Computed values

[r2SCAN+rVV10 with HSE06 band edges] monoclinic ZrTe₃(001)/cubic Ba₂MgWO₆(110) (remark: this method failed a lab check: a barrier's change between two metals on one substrate): electron barrier height = 2.07 eV, hole barrier height = 2.22 eV
[r2SCAN+rVV10] ZrTe₂/ML α-In₂Se₃ (octahedral In down): energy per unit area to separate the interface into unrelaxed slabs = 0.292 J/m^2, equilibrium interlayer distance deq = 3.24 Å, WF of the contact = 5.03 eV, vacuum level shift on adding the 2D layer = -1.08 eV